First-principles data

harmonic transition-state theory on optB88-vdW//rev-vdW-DF2 gives the bond-breaking step MoF₂* → MoF* + F* on oxygen-precovered molybdenum (110), 6.2 O nm⁻² (1.12 nm² cell) (remark: the same calculation in rev-vdW-DF2 missed its lab check on clean surfaces' barriers; the layer rearranges into a higher form than its reference, and a lower one may exist) a log10 of the forward rate constant in s⁻¹ (200 °C) of 8.0, a log10 of the forward rate constant in s⁻¹ (300 °C) of 8.9, a log10 of the forward rate constant in s⁻¹ (400 °C) of 9.5 and a log10 of the backward rate constant in s⁻¹ (300 °C, per site at unit coverages) of 8.8.
RPBE-D3//r2SCAN+rVV10 gives EtNH2 adsorbed on bare Si(100), with buckled dimers (p(2×2)) (coverage 0.85 per nm², intact) (remark: the same calculation in r2SCAN+rVV10 missed its lab check) an adsorption energy (negative if bound) of -1.66 eV.
r2SCAN meta-GGA gives an In atom (with a share of the trapped electrons; neighbours O at 2.11, 2.18, 2.18 and 2.46 Å; nearest metal In at 2.84 Å; 4.25 Å from the defect) at interstitial H (charge -1; as a hydroxyl; nearest metals Zn at 2.4 Å, Zn at 2.5 Å, In at 2.6 Å, Zn at 3.0 Å and Ga at 3.4 Å) in amorphous InGaZnO4 (remark: such values missed their lab check, which had only other elements; a learned potential made the glass; metals trap two of the electrons, and in HSE06 such forms are almost never as stable as charge +1) a quadrupole coupling C_Q of ¹¹⁵In of -219 MHz and a field-gradient asymmetry η of 0.48.
r2SCAN-D4/SMD//B3LYP-D4 predicts that the aqueous cleavage of the Si-Si bond of Si(SiH3)F2-SiH3 (a cluster model of silicon) by F⁻ (3 further explicit waters, etchant at 1 mol/L, associative path) (remark: this method missed its lab check; the change with temperature is unreliable) has a log10 of the Eyring rate per bond in s⁻¹ (80 °C, 1 mol/L of etchant) of 4.4.
r2SCAN meta-GGA gives SiC (P63mc) (4H polytype, in uniaxial strain normal to (11-20), lateral lattice held) an in-plane normal stress (along [0001], at the highest stress, positive in tension) of 7.21 GPa, an in-plane normal stress (perpendicular to [0001] in the plane, at the highest stress, positive in tension) of 14.1 GPa, a shortest Si-C distance (among the unstrained crystal's neighbours, at the highest stress) of 1.88 Å and a longest Si-C distance (among the unstrained crystal's neighbours, at the highest stress) of 2.23 Å.
HSE06+D3(BJ)//r2SCAN+rVV10 gives a 2-atom W cluster on α-cristobalite SiO2(101) with 4.9 F per nm² (lowest form found, unreacted with the surface) (remark: the same calculation in r2SCAN+rVV10 missed its lab check; rests on an intact structure that is metastable against reacting with the surface; the flat form isn't level) a binding energy per atom against isolated adatoms (positive if bound) of 1.84 eV, an energy to detach one atom as an isolated adatom of 3.67 eV and a binding energy per atom against free atoms (positive if bound) of 2.18 eV.
r2SCAN+rVV10 gives Si-doped rocksalt Al₀.₆₇Sc₀.₃₃N with Si on 18.8% of cation sites and charge-compensating cation vacancies on 6.25% (stress-free, one quasi-random Al20Sc16Si9N48 cell) an effective coordination number of Al of 5.6, a mean bond length of Al of 2.042 Å, an effective coordination number of Sc of 5.6, a mean bond length of Sc of 2.166 Å, an effective coordination number of Si of 4.4 and a mean bond length of Si of 1.846 Å.
r2SCAN+rVV10 gives the band of the O-H stretch of hydrogen-bonded OH bonded to two Al (the 4th highest in wavenumber of 4 such; one mode per cell) at the reacting site before the step O-H* + O-MoF5* → (O)2MoF4* + HF (earlier: MoF6 binds at O-H and loses F as HF) on hydroxylated α-Al₂O₃(0001) surface with 15.3 bridging OH groups per nm² (1.4 nm² cell) (remark: such values missed their lab check in r2SCAN+rVV10; rough for a hydrogen-bonded group) an anharmonic wavenumber (Morse estimate) of 3387 cm-1.
transition-state theory with Eckart tunneling on PBE0-D3(BJ)//ωB97X-D3(BJ) gives the gas-phase protolysis NiCp2 + CH3OH → Ni(CH3O)Cp + CpH (remark: the same calculation in ωB97M-V missed its lab check on rates) a log10 of the rate constant in cm³ molecule⁻¹ s⁻¹ (100 °C, high-pressure limit) of -25.7, a log10 of the rate constant in cm³ molecule⁻¹ s⁻¹ (200 °C, high-pressure limit) of -23.1, a log10 of the rate constant in cm³ molecule⁻¹ s⁻¹ (300 °C, high-pressure limit) of -21.4 and a log10 of the rate constant in cm³ molecule⁻¹ s⁻¹ (400 °C, high-pressure limit) of -20.2.
HSE06 hybrid DFT predicts that Ta on Zr's site in monoclinic ZrO2 (P21/c) (in its lowest form at each charge) (remark: not checked against measurements) has a relaxation volume (charge 0) of -2.2 Å³.
r2SCAN+rVV10 gives Sn-doped polar orthorhombic (Pca2_1) HfO₂ with Sn on 3.12% of the cation sites and uncompensated vacancies on 1.56% of the O sites (stress-free, one quasi-random Hf31SnO63 cell, uniform polarization reversal with oxygen crossing the cation planes, through Pbcm) a volume per cation site (at the transition state) of 32.34 Å³ and a calculated band gap (at the transition state) of 3.4 eV.
scalar-relativistic r2SCAN predicts that an isolated neutral Ca–Y atom pair (lowest electronic state found, spin-unrestricted) has an expectation value of S² (0.6 Å apart) of 3.75, an expectation value of S² (0.7 Å apart) of 3.76, an expectation value of S² (0.8 Å apart) of 3.76, an expectation value of S² (0.9 Å apart) of 3.76, an expectation value of S² (1 Å apart) of 3.76 and an expectation value of S² (1.1 Å apart) of 8.76.